Simulation summary

Task: estimate the PW6B95-D3(BJ)//ωB97X-D3(BJ) result for the gas-phase reaction of CoH(PF₃)₃ with H₂ giving the oxidative-addition product CoH₃(PF₃)₃ (remark: the same calculation in ωB97M-V missed its lab check on transition metals' reaction enthalpies).
Answer: heat of reaction ΔH at 298 K -59.9 kJ/mol

Q: What does ωB97M-V//ωB97X-D3(BJ) give for the gas-phase proton-transfer reaction InH₂F + H₂ → InH₃ + HF?
A: The heat of reaction ΔH at 298 K is 64.7 kJ/mol, the ΔG of reaction at 100 °C and 1 bar is 62.1 kJ/mol, the ΔG of reaction at 200 °C and 1 bar is 61.7 kJ/mol, the ΔG of reaction at 300 °C and 1 bar is 61.4 kJ/mol and the ΔG of reaction at 400 °C and 1 bar is 61.2 kJ/mol.

Q: What does ωB97M-V//ωB97X-D3(BJ) give for the gas-phase ligand exchange Ni(dmap)2 + Si2H6 → NiH(dmap) + CH3N(CH3)CH2CH(CH3)OSiH2SiH3 (dmap: 1-dimethylamino-2-propoxide) (remark: not checked against measurements)?
A: The heat of reaction ΔH at 298 K is 78.8 kJ/mol, the ΔG of reaction at 100 °C and 1 bar is 55.8 kJ/mol, the ΔG of reaction at 200 °C and 1 bar is 49.5 kJ/mol, the ΔG of reaction at 300 °C and 1 bar is 43.2 kJ/mol and the ΔG of reaction at 400 °C and 1 bar is 36.8 kJ/mol.

Task: estimate the r²SCAN-D4//ωB97X-D3(BJ) result for the gas-phase addition RuO4 + SiCl(CH3)3 → RuO3(Si(CH3)3(O))Cl (remark: not checked against measurements; a species has a lower, rearranged form; a ground state's spin is unsure).
Answer: heat of reaction ΔH at 298 K 72.2 kJ/mol

Q: What does ωB97M-V//ωB97X-D3(BJ) give for the gas-phase abstraction Rh(Me-amd)(CO)2 + O → Rh(CH3NC(CH3)NCH2)(CO)2 + OH (Me-amd: N,N'-dimethylacetamidinate) (remark: this method missed its lab check on transition metals' reaction enthalpies)?
A: The heat of reaction ΔH at 298 K is -72.8 kJ/mol, the ΔG of reaction at 100 °C and 1 bar is -79.2 kJ/mol, the ΔG of reaction at 200 °C and 1 bar is -81.4 kJ/mol, the ΔG of reaction at 300 °C and 1 bar is -83.8 kJ/mol and the ΔG of reaction at 400 °C and 1 bar is -86.3 kJ/mol.

Task: estimate the r²SCAN-D4//ωB97X-D3(BJ) (ωB97X-V for some structures) result for the gas-phase addition WOF4 + SiH3N(CH3)2 → W(N(CH3)2)(SiH3O)F4 (remark: not checked against measurements).
Answer: heat of reaction ΔH at 298 K -90.5 kJ/mol

Task: estimate the ωB97M-V//ωB97X-D3(BJ) result for the exchange reaction SiBr₄(g) + Ga(CH₃)₃(g) → SiBr₃CH₃(g) + Ga(CH₃)₂Br(g) (remark: not checked against measurements).
Answer: heat of reaction ΔH at 298 K -98.6 kJ/mol, ΔG of reaction at 100 °C and 1 bar -103.6 kJ/mol, ΔG of reaction at 200 °C and 1 bar -105.5 kJ/mol, ΔG of reaction at 300 °C and 1 bar -107.5 kJ/mol and ΔG of reaction at 400 °C and 1 bar -109.5 kJ/mol

Task: estimate the PBE0-D3(BJ)//ωB97X-D3(BJ) result for the gas-phase proton-transfer reaction TiH₃F + H₂ → TiH₄ + HF (remark: the same calculation in ωB97M-V missed its lab check on transition metals' reaction enthalpies).
Answer: heat of reaction ΔH at 298 K 231.5 kJ/mol

Task: estimate the CCSD(T)//ωB97X-D3(BJ) result for the gas-phase proton-transfer reaction Al(CH₃O)₂Cl + CH₃OH → Al(CH₃O)₃ + HCl.
Answer: heat of reaction ΔH at 298 K 23.8 kJ/mol

Task: estimate the ωB97M-V//PBE0-D3(BJ) result for the gas-phase reaction CH2CCHNH2 → CHCCHNH + H2 (remark: not checked against measurements).
Answer: ΔH_rxn at 298 K 129.6 kJ/mol

Q: What does CCSD(T)//ωB97X-D3(BJ) give for the gas-phase ligand exchange SiH2(OCH3)2 + AlH3 → SiH3OCH3 + AlH2(CH3O) (remark: not checked against measurements)?
A: The heat of reaction ΔH at 298 K is -24.3 kJ/mol.

Task: estimate the PW6B95-D3(BJ)//ωB97X-D3(BJ) result for the gas-phase abstraction Rh(EtCp)(CO)2 + OH → Rh(cyclo[C(CH₂CH₂)CHCHCHCH])(CO)₂ + H₂O (remark: the same calculation in ωB97M-V missed its lab check on transition metals' reaction enthalpies).
Answer: heat of reaction ΔH at 298 K -65.8 kJ/mol

Q: What does PW6B95-D3(BJ)//ωB97X-D3(BJ) give for the gas-phase ligand exchange SiH2I2 + SiH2I2 → SiHI3 + SiH3I (remark: not checked against measurements)?
A: The heat of reaction ΔH at 298 K is -0.1 kJ/mol.

Q: What does r²SCAN-D4//ωB97X-D3(BJ) give for the gas-phase proton-transfer reaction SiH₂Cl₂ + HBr → SiH₂BrCl + HCl?
A: The heat of reaction ΔH at 298 K is 5.8 kJ/mol.

Q: What does PBE0-D3(BJ)//ωB97X-D3(BJ) give for the gas-phase oxidative addition Pt(CH3)2(cod) + HF → PtH(CH3)2(cod)F (cod: 1,5-cyclooctadiene) (remark: the same calculation in ωB97M-V missed its lab check on transition metals' reaction enthalpies; the path may end in a higher isomer of the product)?
A: The heat of reaction ΔH at 298 K is 58.4 kJ/mol.

Q: What does r²SCAN-D4//ωB97X-D3(BJ) give for the gas-phase protolysis Ta(NH2)3I2 + NH3 → Ta(NH2)4I + HI (remark: the same calculation in ωB97M-V missed its lab check on transition metals' reaction enthalpies)?
A: The heat of reaction ΔH at 298 K is 50.0 kJ/mol.

Task: estimate the r²SCAN-D4//ωB97X-D3(BJ) result for the gas-phase proton-transfer reaction RhCl₂F + HF → RhClF₂ + HCl (remark: the same calculation in ωB97M-V missed its lab check on transition metals' reaction enthalpies).
Answer: heat of reaction ΔH at 298 K 49.2 kJ/mol

Task: estimate the ωB97M-V//ωB97X-D3(BJ) (ωB97X-V for some structures) result for the gas-phase reaction of RuCl₄ with CH₃CH₂I giving the oxidative-addition product Ru(C₂H₅)Cl₄I (remark: this method missed its lab check on transition metals' reaction enthalpies; a ground state's spin is unsure; spin-contaminated; a species has a lower, rearranged form; a species is a high-lying triplet, not what would really form).
Answer: heat of reaction ΔH at 298 K 79.7 kJ/mol, ΔG of reaction at 100 °C and 1 bar 135.4 kJ/mol, ΔG of reaction at 200 °C and 1 bar 151.1 kJ/mol, ΔG of reaction at 300 °C and 1 bar 166.7 kJ/mol and ΔG of reaction at 400 °C and 1 bar 182.1 kJ/mol

Q: What does PW6B95-D3(BJ)//ωB97X-D3(BJ) give for the oxidative addition of Si₂H₆ at the Rh centre of Rh(Me-amd)(CO)₂ in the gas phase to yield Rh(Me-amd)(SiH₃)₂(CO)₂ (Me-amd: N,N'-dimethylacetamidinate) (remark: the same calculation in ωB97M-V missed its lab check on transition metals' reaction enthalpies)?
A: The heat of reaction ΔH at 298 K is -53.8 kJ/mol.

Task: estimate the ωB97M-V//ωB97X-D3(BJ) result for the gas-phase protolysis NiH(tmeda)Cl + H2 → NiH2(tmeda) + HCl (tmeda: tetramethylethylenediamine) (remark: this method missed its lab check on transition metals' reaction enthalpies; a ground state's spin is unsure).
Answer: heat of reaction ΔH at 298 K 135.7 kJ/mol, ΔG of reaction at 100 °C and 1 bar 133.9 kJ/mol, ΔG of reaction at 200 °C and 1 bar 133.5 kJ/mol, ΔG of reaction at 300 °C and 1 bar 133.2 kJ/mol and ΔG of reaction at 400 °C and 1 bar 133.0 kJ/mol

Task: estimate the PBE0-D3(BJ)//ωB97X-D3(BJ) result for the gas-phase insertion B(CH3)3 + SiF2 → CH3B(CH3)SiF2CH3.
Answer: heat of reaction ΔH at 298 K -129.6 kJ/mol

Task: estimate the r²SCAN-D4//ωB97X-D3(BJ) result for the exchange reaction NiCl₂(g) + SiH₂I₂(g) → NiClI(g) + SiH₂ClI(g) (remark: not checked against measurements).
Answer: heat of reaction ΔH at 298 K -36.4 kJ/mol

Q: What does ωB97M-V//ωB97X-D3(BJ) give for the gas-phase ligand exchange Ta((CH3)3CN)(N(CH3)2)3 + BH3 → TaH((CH3)3CN)(N(CH3)2)2 + BH2N(CH3)2 (remark: not checked against measurements)?
A: The heat of reaction ΔH at 298 K is -78.9 kJ/mol, the ΔG of reaction at 100 °C and 1 bar is -91.7 kJ/mol, the ΔG of reaction at 200 °C and 1 bar is -95.6 kJ/mol, the ΔG of reaction at 300 °C and 1 bar is -99.5 kJ/mol and the ΔG of reaction at 400 °C and 1 bar is -103.4 kJ/mol.

Task: estimate the PBE0-D3(BJ)//ωB97X-D3(BJ) result for the gas-phase insertion Pt(CH3)3Cp + SiF2 → Pt(SiF2CH3)(CH3)2Cp (remark: the same calculation in ωB97M-V missed its lab check on transition metals' reaction enthalpies).
Answer: heat of reaction ΔH at 298 K -297.6 kJ/mol

Q: What does ωB97M-V//ωB97X-D3(BJ) give for the gas-phase oxidative addition Rh(acac)(cod) + SiH2Cl2 → Rh(SiH2Cl)(acac)(cod)Cl (acac: acetylacetonate, cod: 1,5-cyclooctadiene) (remark: this method missed its lab check on transition metals' reaction enthalpies; a species has a lower, rearranged form)?
A: The heat of reaction ΔH at 298 K is 25.6 kJ/mol, the ΔG of reaction at 100 °C and 1 bar is 96.4 kJ/mol, the ΔG of reaction at 200 °C and 1 bar is 115.6 kJ/mol, the ΔG of reaction at 300 °C and 1 bar is 134.6 kJ/mol and the ΔG of reaction at 400 °C and 1 bar is 153.5 kJ/mol.

Task: estimate the r²SCAN-D4//ωB97X-D3(BJ) result for the oxidative addition Ru(tmm)(CO)₂(g) + N₂H₄(g) → Ru(NH₂)₂(tmm)(CO)₂(g) (tmm: trimethylenemethane) (remark: the same calculation in ωB97M-V missed its lab check on transition metals' reaction enthalpies; a species has a lower, rearranged form; the path may end in a higher isomer of the product).
Answer: heat of reaction ΔH at 298 K 2.9 kJ/mol

Q: What does ωB97M-V//ωB97X-D3(BJ) give for the gas-phase protolysis Rh(EtCp)(chd) + HCOOH → Rh(HCOO)(chd) + EtCpH (EtCpH: 1-ethylcyclopentadiene, chd: 1,3-cyclohexadiene) (remark: this method missed its lab check on transition metals' reaction enthalpies)?
A: The heat of reaction ΔH at 298 K is 95.0 kJ/mol, the ΔG of reaction at 100 °C and 1 bar is 86.7 kJ/mol, the ΔG of reaction at 200 °C and 1 bar is 84.5 kJ/mol, the ΔG of reaction at 300 °C and 1 bar is 82.4 kJ/mol and the ΔG of reaction at 400 °C and 1 bar is 80.3 kJ/mol.

Q: What does PW6B95-D3(BJ)//ωB97X-D3(BJ) give for the gas-phase proton-transfer reaction Pt(CH₃)₂(CO)₂ + N₂H₄ → Pt(NH₂NH)(CH₃)(CO)₂ + CH₄ (remark: the same calculation in ωB97M-V missed its lab check on transition metals' reaction enthalpies)?
A: The heat of reaction ΔH at 298 K is -26.5 kJ/mol.

Q: What does ωB97M-V//ωB97X-D3(BJ) give for the exchange reaction Pt(CH₂CHCH₂)₂(g) + AlH₃(g) → PtH(CH₂CHCH₂)(g) + AlH₂(CH₂CHCH₂)(g) (remark: not checked against measurements)?
A: The heat of reaction ΔH at 298 K is 82.4 kJ/mol, the ΔG of reaction at 100 °C and 1 bar is 61.7 kJ/mol, the ΔG of reaction at 200 °C and 1 bar is 56.0 kJ/mol, the ΔG of reaction at 300 °C and 1 bar is 50.3 kJ/mol and the ΔG of reaction at 400 °C and 1 bar is 44.6 kJ/mol.

Task: estimate the PW6B95-D3(BJ)//ωB97X-D3(BJ) result for the gas-phase abstraction Si(CH3)4 + CH3 → Si(CH2)(CH3)3 + CH4.
Answer: heat of reaction ΔH at 298 K -17.3 kJ/mol

Q: What does ωB97M-V//ωB97X-D3(BJ) give for the gas-phase proton-transfer reaction IrCl(CO)₃ + H₂O₂ → Ir(OOH)(CO)₃ + HCl (remark: this method missed its lab check on transition metals' reaction enthalpies)?
A: The heat of reaction ΔH at 298 K is 71.5 kJ/mol, the ΔG of reaction at 100 °C and 1 bar is 74.1 kJ/mol, the ΔG of reaction at 200 °C and 1 bar is 74.7 kJ/mol, the ΔG of reaction at 300 °C and 1 bar is 75.1 kJ/mol and the ΔG of reaction at 400 °C and 1 bar is 75.3 kJ/mol.

Task: estimate the r²SCAN-D4//ωB97X-D3(BJ) result for the gas-phase protolysis Mo((CH3)3CN)2(N(CH3)2)2 + H2O2 → Mo((CH3)3CN)2(N(CH3)2)(OOH) + HN(CH3)2 (remark: the same calculation in ωB97M-V missed its lab check on transition metals' reaction enthalpies).
Answer: heat of reaction ΔH at 298 K -44.7 kJ/mol